compound & symmetry & method & result \\
\hline
FeNi$_{3}$Ge & C2/c & r2SCAN & density of electronic states at ε$_{F}$ 0.46 per eV per atom \\
C$_{12}$H$_{8}$Br$_{2}$GeN$_{2}$ & C2/c & r2SCAN+rVV10 & average volume per atom 12 Å^3/atom \\
Ba$_{8}$RhPd$_{5}$ & I$\bar{4}$ & r2SCAN & density of electronic states at ε$_{F}$ 0.61 per eV per atom \\
Np4PuS5 & I4/m & r2SCAN & magnitude of m$_{s}$(Np) with SOC 3.48 Bohr magnetons; magnitude of m$_{s}$(Pu) with SOC 4.70 Bohr magnetons \\
antifluorite Mg$_{2}$Pb & - & r2SCAN & theoretical electronic band gap 0.3 eV \\
Y$_{2}$MgPt$_{4}$Ge$_{3}$ & P$\bar{4}$m2 & r2SCAN & imaginary dielectric function ε$_{2}$ (interband only) at 3 eV 11; imaginary dielectric function ε$_{2}$ (interband only) at 5 eV 7.1 \\
Ce$_{2}$Rh$_{3}$Bi$_{5}$ & Cmc2$_{1}$ & r2SCAN & number of electrons in occupied 5d states per Ce atom 2.1; band center ε_5d − E$_{F}$ of occupied Ce states -2.80 eV; number of electrons in occupied 4f states per Ce atom 1.2; band center ε_4f − E$_{F}$ of occupied Ce states -0.60 eV; number of electrons in occupied 4d states per Rh atom 8.5; band center ε_4d − E$_{F}$ of occupied Rh states -2.50 eV \\
LaAg$_{8}$In$_{3}$ & P3m1 & r2SCAN & principal EFG component V$_{zz}$ at the La site -2.43 ×10²¹ V/m²; EFG asymmetry parameter η at the La site 0.00; abs(C$_{Q}$) for La 12.1 MHz; position of the highest-frequency peak in the lanthanum NQR spectrum 2.60 MHz \\
RbPd2Se3 & P-3m1 & r2SCAN+rVV10 & energy separation between the two highest valence bands 0.06 eV \\
Y$_{5}$HfN$_{6}$ & C2/m & r2SCAN & principal EFG component V$_{zz}$ at the Hf site 0.34 ×10²¹ V/m²; EFG asymmetry parameter η at the Hf site 1; abs(C$_{Q}$) for Hf 27.4 MHz; position of the highest-frequency peak in the hafnium NQR spectrum 5.24 MHz \\
Nd3OsO7 & Cmcm & r2SCAN & shear modulus 75.2 GPa; modulus of elasticity in tension 191 GPa; Poisson ratio 0.27; mass per unit volume 7.91 g/cc; bulk modulus 134 GPa; A$_{U}$ 0.42 \\
La$_{6}$PTe$_{3}$S$_{2}$ & C2/m & r2SCAN+rVV10 & elastic stiffness C11 117 GPa; elastic stiffness C12 36.0 GPa; elastic stiffness C13 53.6 GPa; elastic stiffness C22 118 GPa; elastic stiffness C23 53.8 GPa; elastic stiffness C33 106 GPa \\